Calculated properties

Compound	Case	Theory	Remark	Carbon-oxygen distance in the activated complex (bond being broken) [Å]	Transition-state imaginary-mode wavenumber with immobile slab atoms, sign dropped [1/cm]	net atomic Bader charges summed over the adsorbate in the transition state [e]	ZPE correction to the forward barrier [eV]
the reaction CO* → C* + O* on Si-terminated TaSi2(10-12) precovered with 5.9 O per nm²	1.53 nm² cell	rev-vdW-DF2	the barrier may be too high, as the path starts above the reactants' lowest state; the surface itself rearranges	1.85	425	-2.54	-0.05
HCOOH* decomposition into HCO* and OH* on the Ru(10-15) surface carrying 1.2 chd per nm²	1.69 nm² cell, chd: 1,3-cyclohexadiene	rev-vdW-DF2	-	2.04	204	-0.74	-0.07
surface reaction CH3CCHC(CH2)O* → CH3CCHCCH2* + O* over θ-CuAl2(101) (Al/Cu termination)	-	rev-vdW-DF2	-	1.86	350	-3.15	-0.09